DFT results

When a gain peak (mostly the symmetric Ge-H stretch of GeH3 bonded to Si) in the infrared difference spectrum (after less before, reacting groups only, field normal to the surface, 20 cm-1 line width) of the step GeH4(g) → GeH3* + H* (at an adatom and the nearest rest atom (bare Si and bare Si)) on clean Si(111)-2×2 with adatoms (1.5 nm² cell) is calculated with r²SCAN+rVV10 (remark: the product may have lower forms), the harmonic vibrational frequency is 2123 cm^-1. We ran r2SCAN on C on Si's site next to interstitial Li in α-quartz SiO2 (P3221) (charge 0, C1 symmetry, local vibrational mode: the 2nd highest of 3, mainly a stretch of O-C, in a phonon gap) (remark: its lab check passed, but had no case like this) and found that its harmonic frequency is 995 cm^-1, its harmonic vibrational wavenumber after ¹²C → ¹³C isotopic substitution of the defect's C is 977 cm^-1 and its harmonic vibrational frequency with ¹⁸O substituted for ¹⁶O at an O site 1.41 Å from the defect C atom is 983 cm^-1. We ran r²SCAN+rVV10 on the band of the bend of OH bonded to two Al and Mo (mixed with the bend of OH bonded to two Al; the highest in wavenumber of 4 such; one mode per cell) at the reacting site after the step O-H* + MoOCl4 → O-MoOCl3* + HCl on hydroxyl-terminated α-Al2O3(0001) (15.3 μ-OH/nm²) (1.4 nm² cell) (remark: such values missed their lab check in r2SCAN+rVV10; the product may have lower forms) and found that its harmonic vibrational frequency is 1147 cm^-1 and its harmonic frequency with H replaced by D is 839 cm^-1.